Calculated properties

According to ωB97M-V/SMD//B3LYP-D4, the first transition state in the aqueous cleavage of the P-O bond of PO(OH)2-OSi(OH)3 (a cluster model of phosphosilicate glass) by HF with H3O⁺ (3 further explicit waters, etchant at 1 mol/L, its parts already together, associative path; at this point: P-F forms and H transfer) has a P-O WBO (bond to leaving group) of 0.79, an IAO partial charge of the central P of 2.28 e, a charge of the departing O atom in the intrinsic atomic orbital basis of -0.95 e and a P-F WBO (bond being formed) of 0.28.
At the scalar-relativistic MP2 level, a pair of neutral He and Ba atoms in vacuum (lowest electronic state found, relative to the separated-atom limit) (remark: not checked against measurements) shows a two-body interaction energy at 0.1 Å separation of 7462.6 eV, a two-body interaction energy at 0.125 Å separation of 5175.4 eV, a two-body interaction energy at 0.15 Å separation of 3796.8 eV, a two-body interaction energy at 0.2 Å separation of 2263.2 eV, a two-body interaction energy at 0.25 Å separation of 1444.3 eV and a two-body interaction energy at 0.3 Å separation of 965.0 eV.
At the r2SCAN+rVV10 level, the reaction HF(g) → F(surface) + 1/2 H2(g) on Ru(0001), with a quarter layer of O in hcp hollows (2×2), after adsorbing 23.8 F per nm² (1.01 nm² cell) (remark: this method missed its lab check; a rebuilt layer, which a real surface needn't reach) shows a mean differential reaction energy over the range from zero to this coverage of 0.22 eV.
According to r2SCAN ΔSCF, an O atom (of a hydroxyl; neighbours In at 2.17 Å (which has 6 O), In at 2.37 Å (6 O), In at 2.45 Å (5 O); H at 0.976 Å; 0.98 Å from the defect) at an O vacancy holding two H (charge +2; as one H on metal and a hydroxyl; the missing O was bonded to 4 In; nearest metals In at 2.0 Å, In at 2.3 Å, In at 2.4 Å, In at 3.0 Å and In at 3.7 Å) in glassy In2O3 (remark: a learned potential made the glass; without the cell's charged background, about 0.2 eV higher per unit of positive charge) has a XPS chemical shift ΔEb of the O 1s level relative to its mean in the defect-free film of 1.76 eV.
According to HSE06 on r2SCAN geometries, an O atom (bonded to 1 In and 2 Ga; to 2 In and 2 Ga without the defect; 2.34 Å from the defect) at interstitial H (charge -1; as a hydroxyl; nearest metals Zn at 2.2 Å, Zn at 2.3 Å, Ga at 2.4 Å, In at 2.7 Å and In at 3.0 Å) in glassy InGaZnO4 (remark: such values missed their lab check; a learned potential made the glass; it may ionize in a larger cell; metals trap two of the electrons, and in HSE06 such forms are almost never as stable as charge +1; includes a lasting rearrangement of the glass; the sign means little, as η is near 1) has a ¹⁷O quadrupole coupling constant (C_Q) of 4.23 MHz.
At the r2SCAN-D4//ωB97X-D3(BJ) level, the reactant complex of the gas-phase reaction HfCpCl3 + HOSiH2OSiH2OH → Hf(OSiH2OSiH2OH)Cl3 + CpH (singlet; path: direct proton transfer from the second OH; second reactant: a molecular model of a pair of neighbouring silanols; surface modeled: silica) (remark: not checked against measurements) shows an enthalpy at 298 K with respect to the infinitely separated reactants of -81.7 kJ/mol.
According to rev-vdW-DF2, an ordered monolayer of the alcohol C18H38O (R-OH → RO* + H*, R = octadecyl, H* on a surface anion) on (-111) face of bare monoclinic ZrO2 (packing density 4.51 molecules/nm², 2 per supercell) (remark: this kind of calculation missed its lab check; such changes were mostly too negative; protons moved, so the layer isn't quite the equation's product) has a ΔΦ (vacuum level shift, no band bending) of -1.25 eV.
At the r2SCAN+rVV10 level, AlN(10-10), with one OH on each top Al and one H on each top N, after adsorbing 8.6 HF per nm² (lateral cell area of 0.93 nm²) (remark: a rebuilt layer, which a real surface needn't reach; the starting surface has a lower form) shows a vacuum-level shift ΔE_vac from the unmodified surface, with the slab-interior potential as reference of -1.82 eV.
At the HSE06-D3(BJ)//r2SCAN+rVV10 level, the reaction W(CO)6 → W(CO)5* + CO on non-crystalline Si3N4 with 4.3 surface NH2 and 4.3 surface NH per square nanometer (lateral cell area: 1.16 nm²) (remark: not checked against measurements; its edge-sharing tetrahedra may be unusually reactive; one patch of a glass that a learned potential made; the slab has a lower form) shows a ΔE, separated reactants → adsorbed products of -0.50 eV, an overall energy change of reaction from isolated reactants to isolated products of -0.14 eV and an energy required to desorb the gaseous product of 0.36 eV.
At the r2SCAN+rVV10 level, an N atom (bonded to N) of gaseous nitrous oxide (N2O) (isolated molecular species) shows a N–N bond length of 1.13 Å.
At the PBEsol level, the (11-20)-oriented 180° domain wall in GaP with the wurtzite structure (armchair IDB, +3% biaxial strain in the c-plane) (remark: not checked against measurements) shows an energy barrier for domain-wall motion by one step, per unit area of 245.3 mJ/m² and a polarization jump across the domain wall of 179.5 μC/cm².
At the ωB97M-V/SMD//B3LYP-D4 with no outer waters level, [Co(NH3)3(OH)(H2O)2]2+ (solvent: water) (singlet state, octahedral geometry) shows a highest occupied orbital eigenvalue εH of -10.339 eV, a lowest unoccupied MO energy (orbital may be spatially diffuse) of 0.081 eV, a solvation free energy (continuum model) of -931.1 kJ/mol and a dipole moment μ about the centre of mass of 7.31 D.